Simulation summary

## the reaction Al(CH3)ClF* → AlClF* + CH3* on Al-terminated RuAl(100)
RPBE//rev-vdW-DF2 results
remark: no saddle, as the path falls straight to the products
E$_a$ along the proposed path (from the adsorbed reactant): 0.94 eV
peak energy of the proposed reaction pathway with respect to the gaseous reactant: -0.61 eV

## gaseous MnMe(CO)3, name: tricarbonyl(methyl)manganese
ωB97M-V without VV10//ωB97X-D3(BJ) results
remark: not checked against measurements; a ground state's spin is unsure
orientationally averaged static electronic polarizability: 13.4 Å³

## WOCl4 adsorbed on Si(111), with one H on each top Si atom, coverage 0.87 per nm², intact
HSE06-D3//r2SCAN+rVV10 results
remark: not checked against measurements; the gap nearly closes, so it's sensitive to the cell and method
adsorption energy E$_{ads}$ (negative = exothermic): -0.69 eV

## the reaction BHCl* → BH* + Cl* on Rh(211)
RPBE//rev-vdW-DF2 results
remark: not checked against measurements
reaction energy with each species adsorbed separately: -0.83 eV

## 4H-SiC(0001), with one H on each top Si atom, after adsorbing 6.1 O per nm², reaction H2O(g) → O(surface) + H2(g), 0.98 nm² cell
HSE06//r2SCAN+rVV10 results
remark: r2SCAN+rVV10 missed its lab check on metals; a rebuilt layer, which a real surface needn't reach; on the hexagonally stacked one of this polytype's two terraces; this coverage is unstable against its neighbours, or a lower structure was missed
integral reaction energy at this coverage, averaged from zero coverage: -1.06 eV

## ScAlGe (Cmcm, no. 63), r²SCAN meta-GGA geometry, axes labelled b, c, a from longest to shortest
LAK results
average Fermi velocity: 6.83 ×10⁵ m/s

## Pb (Fm-3m), (100) surface, unreconstructed
LDA on rescaled PBEsol geometries results
remark: not checked against measurements
work function φ: 4.10 eV
measured: work function 4.01 eV ((100) face)

## amorphous In-Ga-Zn-O (In:Ga:Zn = 1:1:4), O atom (bonded to 1 In and 3 Zn; 3.02 Å from the defect) at an O vacancy holding one H (charge +1; as H on metal; the missing O was bonded to 4 Zn; nearest metals Zn at 2.1 Å, Zn at 2.3 Å, Zn at 2.4 Å, Zn at 2.6 Å and Zn at 3.3 Å)
r2SCAN meta-GGA results
remark: not checked against measurements; a learned potential made the glass; includes a lasting rearrangement of the glass; without the cell's charged background, about 0.2 eV higher per unit of positive charge; with the core hole its sign may differ
initial-state chemical shift of the O 1s binding energy from its mean in the defect-free film: 0.17 eV
ΔE$_B$(O 1s, initial state) with respect to the same site in the defect-free cell: 0.32 eV

## gaseous ZrMe2, name: dimethylzirconium
ωB97X-D3(BJ) results
remark: a ground state's spin is unsure
distance between the central Zr atom and a coordinating C atom: 2.212 Å
bond angle ∠(C–Zr–C): 119 deg

## amorphous In-Zn-O with In:Zn = 1:1, In atom (bonded to 6 O at 2.05 to 2.60 Å), quenched sample no. 1, free of defects
r2SCAN meta-GGA results
remark: such values missed their lab check, which had only other elements; a learned potential made the glass; the sign means little, as η is near 1
¹¹⁵In C_Q: 303 MHz
electric field gradient asymmetry parameter: 0.91

## a-Al$_2$O$_3$ (7.2 OH/nm²), reaction [CH3S]* + Mo(CO)6 → [CH3S]Mo(CO)5* + CO at a full inhibitor layer of methanethiol (bound by MeSH + OH* → CH3S* + H2O; 4.5 per nm²), less one molecule per cell,, in-plane cell area 1.11 nm²
optB88-vdW//r2SCAN+rVV10 results
remark: not checked against measurements; one patch of a glass that a learned potential made; the slab has a lower form
reaction energy to the adsorbed products, relative to the separated reactants: -0.37 eV
energy of the separated products relative to the separated reactants: -0.16 eV

## MeNH2 adsorbed on bare TiN(100), 0.86 intact molecules per nm²
rev-vdW-DF2 results
remark: the program warned about an electronic state
shortest N(adsorbate)-Ti(surface) bond length: 2.29 Å

## gaseous MoCpBr⁻, anion of: bromo(cyclopentadienyl)molybdenum
ωB97M-V//ωB97X-D3(BJ) results
2S+1 (ground state): 2

## CrO$_2$ + Cl⁻ channel of DEA to gaseous CrO$_2$Cl
r2SCAN-D4//ωB97X-D3(BJ) results
remark: not checked against measurements; the double hybrid and the other functionals disagree
reaction threshold energy from thermochemistry at 0 K: 0.51 eV

## zinc-blende indium monophosphide, $\mathrm{Fe_{In}}$ center, total magnetic moment 5 μB for q = 0 and 4 μB for q = -1
HSE06 hybrid DFT results
remark: this level is far from its measurements; such barriers missed their lab check, and real ones can be far lower
classical e⁻ capture barrier (CCD curve crossing, q$_{initial}$ = 0): 0.88 eV
Marcus activation energy for electron capture by the defect in charge state 0: 0.85 eV
classical barrier for hole capture at charge state -1 (configuration-coordinate diagram): 0.46 eV
E$_b$ (Marcus), hole capture, q = -1: 0.44 eV

## amorphous Ga-Zn-O with Ga:Zn = 1:5, Zn atom (bonded to 5 O at 1.92 to 2.30 Å), quenched sample no. 1, free of defects
HSE06 on r2SCAN geometries results
remark: such values missed their lab check; a learned potential made the glass
⁶⁷Zn NQCC (C_Q): -19.1 MHz